r2SCAN meta-GGA gives Sn2SiGeO8 [Immm] (remark: doubtful: it includes the strain energy of another functional's geometry) a mixing energy relative to SnGeO4 and SnSiO4 in the Cmmm structure of 3.489 meV per atom.